DFT results

Al4Sb3As [#215], Ru_i center, alloy with an ordered atomic arrangement
functional: r2SCAN+rVV10
distance from the Ru atom to its nearest neighbour, Al (charge 0): 2.67 Å
distance from the Ru atom to its nearest neighbour, Al (charge -1): 2.50 Å